First-principles data

Within PET-OMat-S+D3(BJ) (machine-learned potential), the point defect $\mathrm{Si_{Ga}}$ (site 3 of 7) in As$_5$Ga$_7$PSb in P1 (1 in 14) is found to have a ΔE$_{sub}$ of 1.00 eV.
Cd$_4$LaMg$_2$Y in P4/mmm was studied in SevenNet-0 (machine-learned potential), where its shear modulus (VRH average) equals 12.40 GPa, its aggregate Young's modulus Y (VRH) equals 34.37 GPa, its C$_{11}$ equals 69.80 GPa, its C$_{12}$ equals 36.16 GPa, its C$_{13}$ equals 44.61 GPa and its C$_{33}$ equals 61.68 GPa.
Within DFT-r2SCAN, the (110) surface of Hf4NbC2N3 in I4mm (9.0 Å film) is found to have an average DOS within approximately ±0.2 eV of the Fermi level of 0.265 states/eV per atom.
Zr3Pd5 in P4/mmm was studied in PET-MAD-S 1.6 (machine-learned potential), where its formation energy from the elements equals -0.76 eV/atom.
the Fe$_5$Ir (0 1 0) surface in Cmmm (13.0 Å film) was studied in DFT-PBEsol, where its magnetic moment equals 2.30 μB/atom.
Within r2SCAN+D3(BJ), a sheet of ZrSHBr in R3m (2 layers) is found to have a computed energy band gap of 0.90 eV.
Al$_8$FeMnPd$_4$ in P2/m was studied in PBEsol+DMFT, where its highest long-lived on-site d-electron moment in the paramagnetic (PM) phase equals 2.634 Bohr magnetons and its largest equal-time local magnetic moment of any d shell equals 2.982 Bohr magnetons.
Within rVV10, Hf$_2$Se$_4$TaTe$_2$ in C2/m is found to have a formation energy from the elements of -0.88 eV/atom.
Within DFT-HSE06, the LaMgNO (1 0 0) surface in Pca2$_1$ (5.7 Å film) is found to have a VBM depth below vacuum of 3.86 eV.
Within optPBE-vdW, the CoGa$_2$ (0 1 0) surface in Fddd (6.5 Å film) is found to have an average DOS within approximately ±0.2 eV of the Fermi level of 0.792 states/eV per atom.
The point defect $\mathrm{Ta_{i}}^{×}$ in Ba$_3$O$_9$Sc$_2$Ta in P-3m1 (30-atom cell) was studied in HSE03, where its average DOS within approximately ±0.4 eV of the Fermi level equals 0.065 states/eV per atom.
Within r2SCAN+rVV10, the (11-20) surface of CdHgTe2 in P3m1 (9.2 Å film) is found to have a VBM depth below vacuum of 5.45 eV.